Simulation summary

Formula  Space group  Functional  Remark  Energy of formation [eV per atom]
tetragonal Ta5WPt2  P-4m2  HSE06  doubtful: it includes the strain energy of another functional's geometry  -0.43
MoPd2Si3  Pmc21  PBEsol  -  -0.60